Computed values

One impact of a neutral 5 eV Cl atom on Si(100)-(2×1), with one Br on each dimer atom (incident along the normal, aimed at a point 0.1 Å from the highest Si atom, on a line that passes 0.77 Å from Br 2.1 Å above the top and 0.10 Å from Si at the top, slab at 0 K, depths below the host's highest atom, negative above it) was studied in r²SCAN molecular dynamics (remark: one trajectory, not a mean), where its projectile depth at 1.3 fs equals -5.88 Å, its projectile depth at 13 fs equals -5.25 Å, its projectile depth at 24.7 fs equals -4.62 Å, its projectile depth at 36.7 fs equals -4.00 Å, its projectile depth at 45.6 fs equals -3.66 Å and its projectile depth at 57.5 fs equals -3.56 Å.
Within r²SCAN ΔSCF, a Ga atom (neighbours O at 1.88, 1.88, 1.94, 1.96 and 2.10 Å; nearest metal Zn at 2.73 Å; 2.7 Å from the defect) at interstitial H (charge +1; as a hydroxyl; nearest metals Zn at 2.3 Å, Zn at 2.5 Å, Ga at 2.7 Å, Ga at 3.0 Å and In at 3.0 Å) in a-InGaZnO4 obtained at a quenching rate of 270 K ps⁻¹ (remark: not checked against measurements; a learned potential made the glass; without the cell's charged background, about 0.2 eV higher per unit of positive charge) is found to have a Ga 2p XPS binding energy shift vs. the mean over Ga atoms in the defect-free film of 0.49 eV.